Computed values

N1 Zr3 [Cmme], (100) surface, outermost layer N1 Zr3, subsurface N1 Zr3 by r²SCAN => outward displacement of the outermost Zr atoms relative to the slab centre -0.09 Å, outward displacement of the outermost N atoms relative to the slab centre 0.08 Å
aluminum phosphate-31, (11-20) surface, outermost layer O, subsurface AlPO by r²SCAN => outward displacement of the outermost O atoms relative to the slab centre -0.83 Å
anti-K2NiF4-type Ca₄Bi₂O, (107) surface, outermost layer a half-occupied layer of CaBi₂, subsurface Ca by r2SCAN+rVV10 => outward displacement of the outermost Bi atoms relative to the slab centre -0.03 Å, outward displacement of the outermost Ca atoms relative to the slab centre -0.12 Å
Ni1 Pt8 [I4/mmm], (110) surface, outermost layer 3 Pt, subsurface NiPt₂ by r²SCAN => outward displacement of the outermost Pt atoms relative to the slab centre -0.06 Å
Cu1 Fe1 O3 S1 Sr2 [P4/nmm], (100) surface, outermost layer Cu1 Fe1 O3 S1 Sr2, subsurface Cu1 Fe1 O3 S1 Sr2 by r²SCAN => outward displacement of the outermost Cu atoms relative to the slab centre -0.39 Å, outward displacement of the outermost Fe atoms relative to the slab centre -0.06 Å, outward displacement of the outermost S atoms relative to the slab centre 0.13 Å
Al1 N1 Ti3 [Cmcm], (010) surface, outermost layer a half-occupied layer of Al, subsurface 2 Ti by r²SCAN => outward displacement of the outermost Al atoms relative to the slab centre -0.04 Å
tetraindium tritelluride [Pnnm], (010) surface, outermost layer Te, subsurface In, In and Te by r2SCAN+rVV10 => outward displacement of the outermost Te atoms relative to the slab centre -0.10 Å
Hf3 P2 [Pnma], (100) surface, outermost layer Hf, subsurface P by r²SCAN => outward displacement of the outermost Hf atoms relative to the slab centre -0.20 Å
Ba1 P1 Pd2 Sb1 [I4/mmm], (118) surface, outermost layer Ba, subsurface Pd by r²SCAN => outward displacement of the outermost Ba atoms relative to the slab centre -0.04 Å
Al3 Si2 Tm2 [C2/m], (11-2) surface, outermost layer Si, subsurface Tm₂Al₃ by r²SCAN => outward displacement of the outermost Si atoms relative to the slab centre 0.08 Å
Ni1 Rh3 V2 [Cmmm], (131) surface, outermost layer Ni1 Rh3 V2, subsurface Ni1 Rh3 V2 by r²SCAN => outward displacement of the outermost V atoms relative to the slab centre -0.06 Å, outward displacement of the outermost Rh atoms relative to the slab centre -0.05 Å, outward displacement of the outermost Ni atoms relative to the slab centre -0.06 Å
As2 Ge4 Te7 [R-3m], (0001) surface, outermost layer Te, subsurface As by r2SCAN+rVV10 => outward displacement of the outermost Te atoms relative to the slab centre 0.00 Å